Calculated properties

At the PBE level, BaGe (barium monogermanide) (#63) (under uniaxial strain of -2% in the [001] direction) shows a D(E$_{F}$) of 0.377 states/eV per atom and an applied uniaxial stress (σ > 0 for tension) of -0.964 GPa. According to r2SCAN, C$_{2}$MoTa (#166) has a D(E$_{F}$) of 0.415 states/eV per atom and a mean Fermi velocity ⟨v$_{F}$⟩ of 6.376 10⁵ m/s. At the PBE level, NbSi$_{6}$Ta$_{2}$ (#21) (external pressure of 5 GPa) shows a D(E$_{F}$) of 0.351 states/eV per atom. According to PBE+D3(BJ), MoS$_{2}$Se$_{2}$Ta (#156) (external pressure of 1.5 GPa) has a D(E$_{F}$) of 0.500 states/eV per atom. At the PBE+D3(BJ)-ATM level, rock-salt titanium nitride (#225) shows a D(E$_{F}$) of 0.414 states/eV per atom and a mean Fermi velocity ⟨v$_{F}$⟩ of 7.239 10⁵ m/s. At the PBE level, Ag4AuNiSn2 (P-4m2) (on the lattice of Ag4CuNiSn2) (remark: doubtful) shows a D(E$_{F}$) of 0.396 states/eV per atom. At the LDA level, MnNi$_{3}$ (#221) (biaxially strained by +1.6% in the (110) plane, cell otherwise fixed) (remark: doubtful) shows a D(E$_{F}$) of 1.518 states/eV per atom. According to r2SCAN, O$_{4}$RuV (#65) (under uniaxial strain of -2.4% in the [001] direction) has a D(E$_{F}$) of 0.512 states/eV per atom. At the PBEsol level, NbOS$_{5}$TaTl$_{2}$ (#47) (external pressure of 2 GPa) (remark: doubtful) shows a D(E$_{F}$) of 0.217 states/eV per atom. According to WC, In$_{3}$Na$_{2}$PbSn$_{2}$ (#47) has a D(E$_{F}$) of 0.510 states/eV per atom. According to PBEsol, AlNW$_{2}$ (#194) (in the unit cell of Ti$_{2}$AlN) has a D(E$_{F}$) of 0.825 states/eV per atom, a C$_{11}$ of 190.0 GPa, a C$_{12}$ of 187.4 GPa, a C$_{13}$ of 285.0 GPa, a C$_{33}$ of 342.1 GPa and a C$_{44}$ of 91.38 GPa. At the PBEsol level, Co$_{3}$GePtSi$_{3}$ (#6) ((001)-plane biaxial strain: -1.2%) shows a D(E$_{F}$) of 0.286 states/eV per atom. At the LDA (VWN) level, In (indium) (#229) shows a D(E$_{F}$) of 0.471 states/eV per atom. At the optB88-vdW level, Heusler InMgNi$_{2}$ shows a D(E$_{F}$) of 0.586 states/eV per atom and a mean Fermi velocity ⟨v$_{F}$⟩ of 6.020 10⁵ m/s. At the r2SCAN level, GeTe (germanium telluride) (#194) shows a D(E$_{F}$) of 0.143 states/eV per atom and a total energy with respect to the NaCl-type structure of 64.53 meV atom⁻¹. At the PBE level, YB5C (P4mm) shows a D(E$_{F}$) of 0.258 states/eV per atom. According to PBEsol, Al$_{2}$HgSn (#8) has a D(E$_{F}$) of 0.436 states/eV per atom. According to r2SCAN, B$_{2}$NSb (#156) has a D(E$_{F}$) of 0.202 states/eV per atom. At the optB88-vdW level, ZrPbS (P4/nmm) (at 0.5 GPa) (remark: doubtful) shows a D(E$_{F}$) of 0.368 states/eV per atom. According to PBE, AuBi4 (P4/nbm) has a D(E$_{F}$) of 0.600 states/eV per atom. According to PW91, Al (aluminum) (#63) has a D(E$_{F}$) of 0.403 states/eV per atom and a mean Fermi velocity ⟨v$_{F}$⟩ of 12.48 10⁵ m/s. At the PW91 level, A15 Nb3Si (Pm-3n) (remark: doubtful) shows a D(E$_{F}$) of 1.382 states/eV per atom. At the LDA level, CsCu$_{4}$Se$_{3}$ (#123) (in the unit cell of CsAu$_{4}$Se$_{3}$) shows a D(E$_{F}$) of 0.463 states/eV per atom. According to PBEsol, NiO$_{6}$Pr$_{2}$Ti (#225) (external pressure of 4 GPa) has a D(E$_{F}$) of 2.300 states/eV per atom, a spin polarization near the Fermi level of 82.39 % and a largest atomic spin magnetic moment of 2.035 μB. According to PBE, Ag$_{4}$ScZn$_{3}$ (#229) has a D(E$_{F}$) of 0.507 states/eV per atom. According to r2SCAN, C$_{2}$MoZr (#186) (external pressure of 6 GPa) (remark: doubtful) has a D(E$_{F}$) of 0.555 states/eV per atom. At the LDA level, C$_{3}$NbW$_{2}$ (#164) shows a D(E$_{F}$) of 0.426 states/eV per atom. At the PBE level, Cu$_{3}$Fe$_{3}$Sn$_{2}$ (#187) shows a D(E$_{F}$) of 0.384 states/eV per atom, a spin polarization near the Fermi level of 2.60 % and a largest atomic spin magnetic moment of 2.462 μB. According to PBE, SbO$_{2}$ (antimony tetroxide) (#225) has a D(E$_{F}$) of 0.522 states/eV per atom and a mean Fermi velocity ⟨v$_{F}$⟩ of 3.605 10⁵ m/s. According to PBEsol, Al$_{2}$GaPd$_{2}$Pt (#65) has a D(E$_{F}$) of 0.318 states/eV per atom. According to r2SCAN+rVV10, GeS$_{2}$SeSn$_{2}$Te$_{3}$ (#156) (in the unit cell of Sn$_{2}$PtTe$_{3}$S$_{2}$Se) has a D(E$_{F}$) of 0.391 states/eV per atom. According to LDA, VN (vanadium nitride) (#186) has a D(E$_{F}$) of 0.466 states/eV per atom and a mean Fermi velocity ⟨v$_{F}$⟩ of 2.319 10⁵ m/s.